Computed values

CHNH(a) → CH(a) + NH(a) on the ruthenium (0001) surface
functional: RPBE//rev-vdW-DF2
transition-state energy relative to the adsorbed reactant: 0.91 eV

H2(a) → 2 H(a) over Mo(110) predosed with Cl to 5.3 atoms/nm², 1.12 nm² cell
functional: r2SCAN+rVV10//rev-vdW-DF2
remark: the same calculation in rev-vdW-DF2 missed its lab check on clean surfaces' barriers
transition-state energy relative to the adsorbed reactant: 0.03 eV
ETS − E(separately adsorbed products): 1.15 eV
ETS − E(gas-phase reactant): -0.21 eV
ETS(covered) − ETS(clean), both relative to the gas phase: 0.24 eV

CH2N(a) → HCN(a) + H(a) on the Si-terminated (10-12) face of TaSi2
functional: optB88-vdW//rev-vdW-DF2
remark: the same calculation in rev-vdW-DF2 missed its lab check; the surface itself rearranges
transition-state energy relative to the adsorbed reactant: 1.50 eV

reaction Ni(EtCp)2* → Ni(EtCp)* + (EtCp)* on Ni/Si-terminated NiSi(111)
functional: r2SCAN+rVV10//rev-vdW-DF2
remark: the same calculation in rev-vdW-DF2 missed its lab check; only an estimate, as no saddle converged
transition-state energy relative to the adsorbed reactant: 0.49 eV
ETS − E(gas-phase reactant): -1.53 eV

reaction CCHC* → CHC* + C* on Rh(111) precovered with 4.0 CO per nm², 1.01 nm² cell
functional: r2SCAN+rVV10//rev-vdW-DF2
remark: the same calculation in rev-vdW-DF2 missed its lab check on clean surfaces' barriers; the slab's lower magnetic state isn't used
transition-state energy relative to the adsorbed reactant: 1.25 eV
ETS − E(separately adsorbed products): 1.21 eV
ETS(covered) − ETS(clean), both relative to the gas phase: 0.20 eV

the reaction Al(N(CH3)2)2Cl* → Al(N(CH3)2)Cl* + N(CH3)2* on Al-terminated RuAl(100)
functional: RPBE//rev-vdW-DF2
transition-state energy relative to the adsorbed reactant: 0.86 eV
ETS − E(gas-phase reactant): -0.73 eV

loss of one Cl atom from adsorbed SiBr2Cl to the surface, forming SiBr2* and Cl*, on Si-terminated TiSi2 (C54) (111)
functional: r2SCAN+rVV10//rev-vdW-DF2
remark: the same calculation in rev-vdW-DF2 missed its lab check
transition-state energy relative to the adsorbed reactant: 0.24 eV

C2H2(a) → CHC(a) + H(a) on the Si-terminated (110) face of Mo5Si3
functional: RPBE//rev-vdW-DF2
transition-state energy relative to the adsorbed reactant: 1.71 eV
ETS − E(gas-phase reactant): -0.36 eV

transfer of one Cl atom from adsorbed Al(Me-amd)Cl2 to the Al/Ni-terminated NiAl(110) surface to give adsorbed Al(Me-amd)Cl, Me-amd: N,N'-dimethylacetamidinate
functional: r2SCAN+rVV10//rev-vdW-DF2
remark: the same calculation in rev-vdW-DF2 missed its lab check; the saddle has no imaginary mode on a rigid slab; close to its periodic image, so may depend on the cell's size; DFT didn't follow the whole path
transition-state energy relative to the adsorbed reactant: 0.17 eV
ETS − E(gas-phase reactant): -1.49 eV

the reaction cyclo[C(CH2CH3)CH2CH2CH2CH]* → cyclo[C(CH2CH3)CH2CH2CHCH]* + H* on Ir(211)
functional: RPBE//rev-vdW-DF2
transition-state energy relative to the adsorbed reactant: 0.32 eV
ETS − E(gas-phase reactant): -0.46 eV

Ti(N(CH3)2)* → Ti* + N(CH3)2* over the N/Ti-terminated TiN (100) surface
functional: optB88-vdW//rev-vdW-DF2
remark: the same calculation in rev-vdW-DF2 missed its lab check; an earlier saddle may be higher
transition-state energy relative to the adsorbed reactant: 1.32 eV

reaction CHNH* → CH* + NH* on Mo/Si-terminated tetragonal MoSi2(110)
functional: rev-vdW-DF2
remark: this method missed its lab check
transition-state energy relative to the adsorbed reactant: 1.18 eV

SiH3(a) → SiH2(a) + H(a) on the Si-terminated (111) face of CoSi2
functional: r2SCAN+rVV10//rev-vdW-DF2
remark: the same calculation in rev-vdW-DF2 missed its lab check
transition-state energy relative to the adsorbed reactant: 0.15 eV

the reaction HCN* → CH* + N* on Ni(111)
functional: RPBE//rev-vdW-DF2
transition-state energy relative to the adsorbed reactant: 1.26 eV
ETS − E(gas-phase reactant): 0.42 eV

reaction Ni(iPr-amd)2* → Ni(CH3CH(CH3)NC(CH2)NCH(CH3)CH3)(iPr-amd)* + H* on Si-terminated NiSi2(111), iPr-amd: N,N'-diisopropylacetamidinate
functional: optB88-vdW//rev-vdW-DF2
remark: the same calculation in rev-vdW-DF2 missed its lab check
transition-state energy relative to the adsorbed reactant: 1.93 eV
ETS − E(gas-phase reactant): -1.47 eV

reaction Cu(P(CH3)3)(Cp)* → Cu(Cp)* + P(CH3)3* on Al-terminated θ-CuAl2(001)
functional: optB88-vdW//rev-vdW-DF2
remark: the same calculation in rev-vdW-DF2 missed its lab check
transition-state energy relative to the adsorbed reactant: 0.36 eV
ETS − E(gas-phase reactant): -1.58 eV

the reaction CH2N* → CH2* + N* on Al/Ir-terminated IrAl(110)
functional: optB88-vdW//rev-vdW-DF2
remark: the same calculation in rev-vdW-DF2 missed its lab check
transition-state energy relative to the adsorbed reactant: 2.00 eV

AlHCl(a) → AlCl(a) + H(a) on the Al-terminated (110) face of Al3Ti
functional: r2SCAN+rVV10//rev-vdW-DF2
remark: the same calculation in rev-vdW-DF2 missed its lab check
transition-state energy relative to the adsorbed reactant: 0.40 eV

elementary step MoO2Br* → MoO2* + Br* on β-Mo2N(001) (Mo/N termination)
functional: rev-vdW-DF2
remark: this method missed its lab check; the barrier may be too low, as DFT didn't follow the whole path
transition-state energy relative to the adsorbed reactant: 0.58 eV